With r2SCAN on r2SCAN+rVV10 geometries, we obtain for the reaction Si-O + CH3OH → Si-OCH3 + H-O of one molecule with one Si-O bond in organosilicate glass (SiCOH) with 25% of its bridges as Si-CH<sub>2</sub>-Si (Si<sub>32</sub>C<sub>16</sub>O<sub>48</sub>H<sub>32</sub> model) (one representative site, d(Si–O) = 1.62 Å, ∠Si–O–Si = 143°, attacked Si bound to 3 O + 1 C, leaving O to 2 Si) (remark: the same calculation in r2SCAN+rVV10 missed its lab check on reaction energies; the glass is a bond-switching model; other bonds change too) a reaction energy ΔE referenced to the isolated molecule and the bare glass, negative if favorable of 1.47 eV.

With rev-vdW-DF2, we obtain for the band of the up-and-down vibration of H bonded to three Ir (one mode per cell) at the reacting site before the step F* + H* → HF (earlier: HF dissociates at a bond to H) on bare Ir(111) (1.0 nm² cell) (remark: such values missed their lab check in r2SCAN+rVV10) a vibrational frequency in the harmonic approximation of 1139 cm^-1.